{"compound": "Mo4InGeC2", "space_group": "P-6m2, no. 187", "method": "r2SCAN+SOC", "ΔEf [eV/atom]": -0.08}
{"compound": "ordered Cd0.4Zn0.6Te", "space_group": "R3m, no. 160", "method": "Stillinger-Weber (force field)", "bulk modulus B [GPa]": 49}
{"compound": "Ga4AsPSb2", "space_group": "I-4", "method": "DFT-PBEsol", "calculated direct gap Eg,dir [eV]": 0.463}
{"compound": "Sr2NiCuP2", "space_group": "P-6m2, no. 187", "method": "r2SCAN+rVV10", "calculated bandgap [eV]": 0.00}
{"compound": "cadmium(II) oxide", "space_group": "P3_221, no. 154", "system": "on the lattice of HgO", "method": "r2SCAN+D3(BJ)", "near-Fermi-level density of states (DOS, window half-width ≈ 0.4 eV) [states/eV per atom]": 0.128, "maximum phonon frequency at Γ (simulation cell) [1/cm]": 415.1}
{"compound": "AlBN2", "space_group": "P3m1, no. 156", "system": "+2.25% shear strain between [11-20] and [1-100]", "method": "SCAN+rVV10", "calculated direct gap Eg,dir [eV]": 5.594}
{"compound": "Sr2Lu2Cu2Se3S3", "space_group": "Cm, no. 8", "system": "+3% uniaxial strain along [010]", "method": "HSE03+SOC", "calculated direct gap Eg,dir [eV]": 2.144}
{"compound": "Tl2At3", "space_group": "I41/amd", "method": "PET-MAD-S 1.6 (machine-learned potential)", "ΔEf [eV/atom]": -0.73}
{"compound": "Al3GaP2Sb2", "space_group": "C2, no. 5", "method": "DFT-PBEsol", "bulk modulus B [GPa]": 68}
{"compound": "SrCaAgSb", "space_group": "F-43m, no. 216", "method": "DFT-PBEsol", "ΔEf [eV/atom]": -0.69}
{"compound": "Mn2RhGe", "space_group": "P4/mmm", "method": "PET-OMat-S (machine-learned potential)", "remark": "without LO-TO splitting", "maximum zone-center phonon frequency (no LO-TO splitting) [1/cm]": 273}
{"compound": "SnBi4S7", "space_group": "P-3m1, no. 164", "method": "DFT-HSE06", "calculated direct gap Eg,dir [eV]": 1.092}